DFT results

compound	space group	system	functional	result
WSnS4	No. 59	2D form, 1-layer	DFT-LDA	energy of cleavage 0.34 J m⁻²
Co3PdNi2	P-6m2	(11-20) surface, 7.6 Å film	r2SCAN+rVV10	calculated energy band gap 0.00 eV
BaLaPd2As2	No. 164	neutral Pd-on-As antisite, simulation box of 24 atoms	r2SCAN+SOC	electronic DOS in a window of about ±0.4 eV centered on the Fermi energy 0.386 states/eV per atom
YZnNiGe2	No. 119	-	HSE06 hybrid DFT	electronic DOS in a window of about ±0.4 eV centered on the Fermi energy 0.187 states/eV per atom
Sc3NiGa2Al3	No. 157	Cd incorporated on the Ga sublattice, 1/6 substitution	BLYP	electronic DOS in a window of about ±0.4 eV centered on the Fermi energy 0.374 states/eV per atom
VWN2	No. 156	Ti incorporated on the vanadium sublattice (site 3 of 3), 1/12 substitution	DFT (PBEsol)	electronic DOS in a window of about ±0.4 eV centered on the Fermi energy 0.393 states/eV per atom
o-HfO2	No. 29	(110) surface plane, 3.6 Å thick film	HSE06 hybrid DFT	IP 7.37 eV
ZrPdAs	No. 194	Zn incorporated on the Pd sublattice, 1/12 substitution	r2SCAN meta-GGA	energy of substitution 1.44 eV
Sr2SnO4	P42/ncm	Lu substituting for Sn, 1 in 4	mBEEF	net μ_spin per cell 1 μ_B; largest single-site spin moment (m_max) 0.258 μ_B
BaPtNiAl5	No. 44	(100) surface plane, 4.1 Å thick film	r2SCAN meta-GGA	workfunction 3.08 eV
LuBi2O4At	No. 123	Pb incorporated on the Bi sublattice, 1/8 substitution	DD-r2SCANH	calculated max. energy gap near EF 1.474 eV; calculated energy gap between occupied and unoccupied states 0.000 eV
HfTaSi	Ima2	-	DFT-LDA	electronic DOS in a window of about ±0.4 eV centered on the Fermi energy 0.523 states/eV per atom
PbCdOCl2	No. 14	(001) surface plane, 8.9 Å thick film	TASK	conduction band minimum below the vacuum level 3.04 eV
La3Pd2Au3	No. 63	(010) surface plane, 10.5 Å thick film	DFT (PBEsol)	workfunction 2.73 eV
La6Al2O	No. 225	neutral O vacancy, simulation box of 36 atoms	DFT (PBEsol)	electronic DOS in a window of about ±0.4 eV centered on the Fermi energy 1.064 states/eV per atom
Hf2Cu2GeSiBiSb	No. 24	-	DFT (PBEsol)	V/N 18.2 Å3/atom